| Compound | Space group | Theory | Result |
|---|---|---|---|
| Nb2Te6I | P21/c | r²SCAN+rVV10 shifted to the HSE06 gap | static index of refraction (electronic only) 3.78; electronic dielectric constant 14.3; optical constant n at 589 nm 4.02; birefringence in the long-wavelength limit 0.530; Δn at 589 nm 0.549; optical absorption edge at 1 μm⁻¹ (direct transitions only) 1.11 eV |
| Cs3Cd2Br7 | I4/mmm | r²SCAN+rVV10 | mean Bader basin volume V_Bader of Cs 39.1 Å^3; mean Bader basin volume V_Bader of Cd 16.6 Å^3; mean Bader basin volume V_Bader of Br 38.3 Å^3 |
| Rh4SnGe3 | Pm | r²SCAN | Im ε_inter at ħω = 0.5 eV 21; Im ε_inter at ħω = 0.75 eV 12; Im ε_inter at ħω = 1 eV 11; Im ε_inter at ħω = 1.25 eV 14; Im ε_inter at ħω = 1.5 eV 18; Im ε_inter at ħω = 2 eV 19 |
| CaZr5N6 | C2/m | r²SCAN | Im ε_inter at ħω = 3 eV 1.6; Im ε_inter at ħω = 5 eV 5.2 |
| AcBiOS2 | P4/nmm | HSE | calculated band gap Eg 1.33 eV |
| Sc3FeGa3Sn2 | P-62m | r²SCAN | slope of ln(magnetic moment) vs. ln(volume) 2.86; hydrostatic bulk modulus 79.8 GPa |
| Mg2Ir3Si | R-3m | r²SCAN | real permittivity ε′ at 633 nm -0.42; ε″(633 nm) 24 |
| V4O3F9 | P1 | r²SCAN+U | net magnetic moment μ 0.00 Bohr magnetons per atom |
| Ti2NbRh3 | P4/mmm | r²SCAN | Im ε_inter at ħω = 0.5 eV 80; Im ε_inter at ħω = 0.75 eV 65; Im ε_inter at ħω = 1 eV 42; Im ε_inter at ħω = 1.25 eV 37; Im ε_inter at ħω = 1.5 eV 29; Im ε_inter at ħω = 2 eV 25 |
| Fr2RbScBr6 | Fm-3m | r²SCAN with spin–orbit coupling | spin splitting of the valence band 0.00 meV; α (VB spin splitting) 0.00 eV Å; CB spin splitting 0.00 meV; spin-splitting coefficient α for conduction electrons 0.00 eV Å |
| Ba4AsI5 | C2/m | r²SCAN+rVV10 | splitting of the top two valence bands 0.03 eV |
| C18H30Ni2O24Zn | C2 | r²SCAN+U+rVV10 | ΔE_hull 85 meV atom⁻¹; mass density 2.07 g/cm^3 |
| Y2CuAl3 | P3m1 | r²SCAN | bandwidth of hyperbolic dispersion 0.00 eV; average interband contribution to Im(ε) in the 800–2500 nm range 33 |
| Hf6CN5 | C2/m | r²SCAN | ratio of absorption cross-section to particle volume for a small sphere suspended in water at wavelengths of 400 to 700 nm 60 μm²/μm³; ratio of absorption cross-section to particle volume for a small sphere suspended in water at wavelengths of 700 to 1350 nm 1.1 μm²/μm³ |
| Li3Mg2RuO6 | C2/m | r²SCAN shifted to the HSE06 gap | refractive index at 589 nm normal to the ab plane 2.14; refractive index at 589 nm for light polarized along a 2.25; refractive index nb at 589 nm 2.29 |
| Sc3Ni3Ga | Cmcm | r²SCAN | mean atomic volume 16.0 Å^3/atom |